[RPBE on rescaled r²SCAN geometries] Al (space group Fm-3m), interstitial B, under 1 bar each of B2H6 and H2, if no compound forms (remark: the same calculation in r2SCAN missed its lab check on heats of solution; beyond the dilute limit, so only a formal value): log₁₀ ceq (dissolved B atoms per host atom, T = 800 °C) = -1.4
[LAK on r²SCAN geometries] a-InZnO (In:Zn = 1:2), In atom (bonded to 5 O; 3.25 Å from the defect) at interstitial H (charge -1; as H on metal; nearest metals Zn at 1.6 Å, In at 2.0 Å, Zn at 2.3 Å, Zn at 2.8 Å and In at 3.3 Å) (remark: such values missed their lab check, which had only other elements; a learned potential made the glass; usually not the lowest form at this charge): ¹¹⁵In quadrupolar coupling constant C_Q = 171 MHz
[RPBE] MeNH2 adsorbed on bare Cu(111), coverage 1.14 per nm², intact (remark: the same calculation in r2SCAN+rVV10 missed its lab check): adsorption energy (negative if bound) = -0.28 eV
[rev-vdW-DF2] WS₂/MoS₂/WS₂ trilayer with AbA BcB AbA stacking (bottom to top), sites lettered from the bottom, anions in capitals, strained to a common lattice (remark: not checked against measurements): valence band edge Ev relative to the vacuum above the top surface = -5.466 eV, EC − E_vac,top = -4.345 eV
[RPBE ΔSCF on r²SCAN+rVV10 geometries] Mo(110)-(2×1) with 0.5 ML of O in threefold hollow sites, C atom (in CO; bonded to O, and to 3 Mo of the surface) of reacted W(CO)6 (split into C5O5W (on Mo and O) and CO (on Mo)), coverage 0.89 per nm² (remark: its lab check passed, but had no case like this; other products may be lower): binding energy Eb of the carbon 1s level with respect to the Fermi energy after calibration to one experimental line = 285.03 eV
[r²SCAN ΔSCF on r²SCAN+rVV10 geometries] bare AlN (101̄0) substrate, surface Al atom (bonded to 3 N, and to C of the adsorbate; 0.1 Å below the adsorbate-free surface's top heavy atom) beside intact adsorbed CO, coverage 1.08 per nm² (remark: its lab check passed, but had no case like this): Al 2p3/2 core-level shift with respect to the substrate line = 0.58 eV, Al 2p3/2 core-level shift excluding final-state screening, relative to the same line of the substrate = 0.38 eV, final-state component of the Al 2p3/2 CLS (referenced to the substrate line) = 0.20 eV
[scalar-relativistic PBE0] silicon–selenium neutral-atom pair in isolation, lowest electronic state found, relative to the separate atoms (remark: not checked against measurements): energy relative to the separated atoms at R = 0.5 Å = 966.9 eV, energy relative to the separated atoms at R = 0.6 Å = 550.0 eV, energy relative to the separated atoms at R = 0.7 Å = 316.8 eV, energy relative to the separated atoms at R = 0.8 Å = 192.8 eV, energy relative to the separated atoms at R = 0.9 Å = 123.5 eV, energy relative to the separated atoms at R = 1 Å = 81.34 eV
[r²SCAN+rVV10] Al_3 on clean GaAs(110), lowest flat-lying form (remark: the flat form isn't level): minimum Al–Al distance within the cluster = 2.74 Å, shortest bond length to surface Ga = 2.62 Å, overall charge state of the cluster from Bader charge analysis = 2.31 e, sum of the Hirshfeld spin moments of the cluster atoms = 0.4 μB, adhesion energy relative to the free cluster frozen in its supported geometry (positive = bound) = 4.93 eV
[PBEsol + Landauer transport] symmetric (101)[010] tilt GB in CuAl₂ (θ phase) decorated with F interstitials, 1.08 solute atoms per nm² (remark: the same calculation in r2SCAN missed its lab check on pure metals' clean boundaries; a lower structure of the clean boundary exists; may not be converged): excess specific resistance relative to the clean boundary = 0.075 fΩ m², resistance-area product = 0.712 fΩ m², average probability of electron reflection = 41.9 %, Landauer conductance per unit area = 0.5879 ×10¹⁵ S/m²
[DFT (r2SCAN)] Hf₀.₅Zr₀.₅O₂:Lu (Pca2₁, 12.5% cation-site substitution, 3.12% of O sites vacant for charge balance), stress-free, one quasi-random Hf14Zr14Lu4O62 cell (remark: not checked against measurements): tr(ε∞)/3 = 4.72
[scalar-relativistic r²SCAN] technetium–tantalum neutral-atom pair in isolation, lowest electronic state found, spin-unrestricted (remark: spin-contaminated, so the true ground state's may differ): number of spin-up minus spin-down electrons with the atoms 1.4 Å apart = 0.00, number of spin-up minus spin-down electrons with the atoms 2 Å apart = 0.00
[harmonic transition-state theory on RPBE//rev-vdW-DF2] the reaction cyclo[CCCH(O)CHCH]* → cyclo[CCCCH(O)CH]* + H* on Ru(10-15): log10(kf/s⁻¹) at 200 °C = 6.0, log10(kf/s⁻¹) at 300 °C = 7.3, log10(kf/s⁻¹) at 400 °C = 8.2, log10 of the reverse rate coefficient in s⁻¹ per surface site at 300 °C, for unit coverages of the reacting species = 6.8
[r²SCAN+rVV10] hydroxylated wurtzite ZnO(0001) with 5.6 bridging OH per nm², plus 0.9 HF per nm² adsorbed on it, 1.08 nm² cell (remark: a rebuilt layer, which a real surface needn't reach; from a provisional projection; the polar slab has an unscreened field): ⟨ICOHP⟩ of intact Zn–O back bonds, before modification, surface Zn sites taking up 1 added F = -1.81 eV, avg. ICOHP (Zn–O back bonds, intact), after modification, surface Zn bound to 1 added F = -1.82 eV
[rev-vdW-DF2] Ta(NH₃)I₃* → Ta(NH₂)(HI)I₂* on the N-terminated ε-TaN(101̄1) surface (remark: this method missed its lab check; only an estimate, as no saddle converged): ETS − EIS, with the adsorbed reactant as initial state = 2.27 eV
[ωB97M-V without VV10//ωB97X-D3(BJ)] gaseous GaMe2(StBu), name: (tert-butanethiolato)dimethylgallium: molecular dipole moment = 1.72 D
[r²SCAN+rVV10] non-crystalline Al₂O₃ with 7.2 surface OH groups per square nanometer, reaction FC6H4NH2 → C6H5FN* + H* (by N-H scission), 1.11 nm² cell (remark: one patch of a glass that a learned potential made; the slab has a lower form): d_H-O (new bond, product state) = 0.97 Å, d_N-Al (new bond, product state) = 1.82 Å
[r²SCAN + Boltzmann transport] Mo/Si-terminated A15 Mo3Si(100) under a thin melt-quenched Al2O3 layer, layer of 52 atoms per nm², mean of 2 samples, 95 Å² surface cell (remark: this method missed its lab check on pure metals; a learned potential made the layer): drift-momentum loss fraction 1 − p on electron scattering (specular = 0) = 0.553, one surface's contribution to (ρ − ρ0)d in a thick film, averaged over all current directions = 11.03 μΩ cm nm, thick-film resistivity increase times thickness per surface for current along the lower-resistivity of two perpendicular in-plane axes = 10.96 μΩ cm nm, per-surface coefficient of the 1/d term in the resistivity of a thick film of thickness d, along the more resistive of two perpendicular in-plane axes = 11.10 μΩ cm nm
[r²SCAN-D4//PBE0-D3(BJ)] gas-phase reaction Ca(dmp)2 → Ca(dmp) + dmp, dmp: 3-dimethylaminopropyl (remark: not checked against measurements): bond dissociation enthalpy at 298 K = 249.5 kJ/mol
[transition-state theory on rev-vdW-DF2//r²SCAN+rVV10] non-crystalline SiO₂ with 4.1 surface OH groups per square nanometer, reaction O-[C4H12NSi]* + TiCl4 → O-TiCl3* + [C4H12NSi]Cl at a full inhibitor layer of bis(dimethylamino)dimethylsilane (bound by SiMe2(NMe2)2 + H* → SiC4H12N* + C2H7N; 2.1 per nm²), 1.45 nm² cell, gas at 10 Pa (remark: not checked against measurements; one patch of a glass that a learned potential made; the slab has a lower form; with estimated vibrations): log10 of the net rate per site in s⁻¹ at 150 °C, ignoring competing reactions = -14.9, log10 of the net rate per site in s⁻¹ at 250 °C, ignoring competing reactions = -12.1, log10 of the net rate per site in s⁻¹ at 350 °C, ignoring competing reactions = -10.2
[transition-state theory with Eckart tunneling on ωB97M-V//ωB97X-D3(BJ)] gas-phase abstraction Ru(EtCp)2 + H → Ru(cyclo[C(CH2CH2)CHCHCHCH])(EtCp) + H2 (remark: not checked against measurements): log10 per-collision reaction probability (HPL, 100 °C) = -7.1, log10 per-collision reaction probability (HPL, 200 °C) = -6.1, log10 per-collision reaction probability (HPL, 300 °C) = -5.4, log10 per-collision reaction probability (HPL, 400 °C) = -4.9
[hybrid DFT (HSE06)] interstitial hydrogen near the interface between amorphous Al₂O₃ and the underlying amorphous InGaZnO₄, 0.5 Å into the amorphous InGaZnO4 from interface 1, bonded to 1 O at charge +1, bonded to 1 Ga + 1 Zn at charge -1 (remark: one site in one model; this method missed its lab check): disproportionation energy U_eff for 2 D^q → D^(q+1) + D^(q−1), q = 0 = -4.26 eV
[rev-vdW-DF2//r²SCAN+rVV10] Si(110) surface with its remaining dangling bonds terminated by H, reaction SiH4(g) → SiH3* + H* (dissociative adsorption) at two bonded surface atoms (bare Si and bare Si), 1.25 nm² cell (remark: r2SCAN+rVV10 missed its lab check on barriers): forward reaction barrier from the adsorbed state = 0.42 eV, transition-state energy relative to the separated reactants = 0.09 eV, reverse activation barrier Ea(rev) = 2.21 eV, Ea,overall (largest energy increase from any state to a later one) = 0.42 eV
[rev-vdW-DF2] hydroxyl-terminated monoclinic HfO₂(1̄11) with 2.3 terminal and 2.3 bridged OH per nm² plus 2.3 coadsorbed H₂O per nm², band of the O-H stretch of OH bonded to Hf (3 modes per cell), 1.3 nm² cell: d_avg of the bonds involved in the stretching mode = 0.973 Å
[DFT (r2SCAN)] HfO₂ (polar orthorhombic, No. 29) doped with In and Nb on 3.12% and 3.12% of the cation sites respectively, stress-free, one quasi-random Hf30InNbO64 cell (remark: not checked against measurements): a = 5.249 Å, b lattice parameter = 5.028 Å, c = 5.061 Å